Compound	Space group	System	Method	Result
zinc-blende AlAs	-	neutral antisite Al on the As sublattice (Al_{As}), 32-atom host supercell	PBE+D3	net spin magnetic moment per cell 1.928 μB; largest on-site spin moment 0.693 μB
niobium zirconium carbide (Nb2ZrC3)	P-3m1, no. 164	O atom occupying a C lattice site (O_{C}) (next to 3 Nb and 3 Zr), 16.7% O doping	r²SCAN	DOS near EF (about ±0.4 eV) 0.324 states/eV per atom